DFT results

hexagonal NdAuPb (space group No. 186) by DFT (PBEsol) -> DOS within ~0.2 eV of E_F 2.120 states/eV per atom, spin polarization P close to the Fermi level 85.91 %, maximum local spin moment 3.099 Bohr magnetons
orthorhombic ordered VSi0.5Ge0.5 (space group No. 47) by PW91 -> DOS within ~0.2 eV of E_F 0.736 states/eV per atom
cubic molybdenum (space group No. 225) by DFT-LDA -> DOS within ~0.2 eV of E_F 1.264 states/eV per atom, mean Fermi velocity ⟨v_F⟩ 5.426 10⁵ m/s
CuCo2O3 (space group I4/mmm) by DFT (PBE) (remark: not the ground state) -> DOS within ~0.2 eV of E_F 1.214 states/eV per atom, spin polarization P close to the Fermi level -66.00 %, maximum local spin moment 2.428 Bohr magnetons
HfZrCrN3 (space group I4mm), on the lattice of HfZrTiN3 by DFT (PBEsol) -> DOS within ~0.2 eV of E_F 0.356 states/eV per atom, spin polarization P close to the Fermi level 7.28 %, maximum local spin moment 2.544 Bohr magnetons, ħω_p (directional average) 5.957 eV, ħω_p,ab 6.916 eV, Drude plasma frequency for light polarized along c 3.286 eV
NbSSe, nanosheet, isotropic in-plane strain of -0.5% by r2SCAN meta-GGA -> DOS within ~0.2 eV of E_F 0.905 states/eV per atom
orthorhombic nickel monosilicide (space group No. 59), -1.2% [010] uniaxial strain by DFT-LDA -> DOS within ~0.2 eV of E_F 0.276 states/eV per atom, mean Fermi velocity ⟨v_F⟩ 5.766 10⁵ m/s
tetragonal ordered CoSi0.5Ge0.5 (space group No. 123), -2% [110] uniaxial strain by DFT-LDA -> DOS within ~0.2 eV of E_F 0.841 states/eV per atom, mean Fermi velocity ⟨v_F⟩ 3.097 10⁵ m/s, spin polarization P close to the Fermi level -30.34 %, maximum local spin moment 0.398 Bohr magnetons, total energy per atom referenced to zero strain -1.702 meV atom⁻¹, longitudinal stress in uniaxial tension (+) or compression (−) 1.339 GPa
B2 nickel monoaluminide, keeping the NiMn lattice by RPBE -> DOS within ~0.2 eV of E_F 0.452 states/eV per atom, mean Fermi velocity ⟨v_F⟩ 6.997 10⁵ m/s, maximum local spin moment 0.000 Bohr magnetons
orthorhombic AuAg2In3 (space group No. 38), -1% [100] uniaxial strain by DFT-LDA -> DOS within ~0.2 eV of E_F 0.296 states/eV per atom, total energy per atom referenced to zero strain 0.507 meV atom⁻¹, longitudinal stress in uniaxial tension (+) or compression (−) -0.675 GPa
orthorhombic ordered In0.5Al0.5Bi (space group No. 25), keeping the InAlSb2 lattice by revTPSS -> DOS within ~0.2 eV of E_F 0.421 states/eV per atom, mean Fermi velocity ⟨v_F⟩ 9.688 10⁵ m/s
cubic TaSi3Ge4 (space group No. 215) by DFT (PBEsol) -> DOS within ~0.2 eV of E_F 0.438 states/eV per atom
tetragonal Co3Au3PdZn (space group No. 99) by DFT-LDA -> DOS within ~0.2 eV of E_F 1.091 states/eV per atom, spin polarization P close to the Fermi level -73.17 %, maximum local spin moment 1.763 Bohr magnetons
cubic Cs2PdAuF6 (space group No. 225) by DFT (PBE) -> DOS within ~0.2 eV of E_F 0.311 states/eV per atom
orthorhombic VWN2 (space group No. 25), P = 10 GPa by r2SCAN meta-GGA -> DOS within ~0.2 eV of E_F 0.458 states/eV per atom, mean Fermi velocity ⟨v_F⟩ 4.141 10⁵ m/s
TaVN2 (space group Imm2), -4.5% uniaxial strain along [010] by DFT (PBE) (remark: doubtful) -> DOS within ~0.2 eV of E_F 0.136 states/eV per atom